1. Fe$_{2}$MnNi$_{12}$Pd (R-3m, #166): PET-OMat-S (machine-learned potential) bulk modulus B$_{0}$ 178 GPa
2. MgAl2H8, sheet, +1.5% biaxial strain in its plane: LAK electron affinity (EA) 2.91 eV
3. ordered Nb$_{0.75}$Ta$_{0.25}$O$_{2}$ (C222, #21): r2SCAN unit-cell parameter a 5.692 Å, b 8.832 Å, lattice constant c 5.710 Å, density 6.800 g/cm³, mean nearest-neighbour distance 1.988 Å, shortest O nearest-neighbour distance 1.952 Å
4. GeMoSi$_{3}$Ti (Amm2, #38): PBEsol DOS within ~0.2 eV of E$_{F}$ 0.419 states/eV per atom
5. GeO$_{6}$Si$_{2}$ (C222, #21), pressurized to 9 GPa: PW91 (remark: doubtful) hole conductivity effective mass (directional harmonic mean) 2.402 mₑ
6. zinc-blende AlP, +1% biaxial strain in (110), no Poisson relaxation: r2SCAN calculated energy band gap 1.88 eV; vs experimental value: unstrained AlP (zincblende, F-43m): band gap 2.45 eV (298 K, indirect)
7. Ti2S3Te (P3m1), on the lattice of Mo2S3Te: PBE+D3(BJ) DOS within ~0.2 eV of E$_{F}$ 0.692 states/eV per atom, degree of spin polarisation around E$_{F}$ 32.81 %, highest spin magnetic moment among all atomic sites 0.284 μB
8. TaPtGe (P4/nmm), at 2 GPa: r2SCAN unit-cell parameter a 3.900 Å, lattice constant c 6.633 Å, density 14.77 g/cm³, mean nearest-neighbour distance 2.604 Å, shortest Ta nearest-neighbour distance 2.758 Å, maximum distance from Ta to its first-shell neighbors 2.869 Å
9. B$_{3}$Ga$_{4}$Sb$_{7}$ (R3m, #160): PET-OMat-S (machine-learned potential) bulk modulus B$_{0}$ 58 GPa
10. FePtNi (P3m1), -1% biaxial strain in the (0001) plane: MACE-MPA-0 (machine-learned potential) elastic strain energy 3.164 meV per atom, average in-plane stress (tensile positive) -3.937 GPa
11. ordered Ta$_{0.5}$Nb$_{0.5}$N (Imm2, #44): HSEsol calculated energy band gap 0.86 eV
12. Al$_{2}$GaIn$_{3}$Se$_{6}$, nanosheet, uniaxial strain of +2.25% parallel to the shortest primitive vector: PBE mean nearest-neighbour distance 2.577 Å, thickness t measured between outermost atomic centres 5.113 Å, shortest Se nearest-neighbour distance 2.498 Å, maximum distance from Se to its first-shell neighbors 2.671 Å, lateral strain ε$_{lat}$ (in-plane) -0.525 %